DFT results

When CsAg2AuS2 in C2/c is calculated with r²SCAN, the ⟨d_NN⟩ (Cs site, 18-fold coordination) is 4.049 angstrom.